Simulation summary

gamma-CoV2O6 [P-1], (100) surface, on: anion
functional: r²SCAN+U
H adsorption energy at an anion site: -0.84 eV

ZnNi9O10 [P-1], (120) surface
functional: r²SCAN+U
H adsorption energy at an anion site: 1.02 eV